Calculated properties

Task: estimate the r2SCAN result for V2CS [R-3m].
Answer: elastic Debye temperature 678.4 K

Q: What does MACE-MPA-0 (machine-learned potential) give for ordered HgSe$_{0.4}$Te$_{0.6}$ [No. 44]?
A: The elastic Debye temperature is 140.7 K.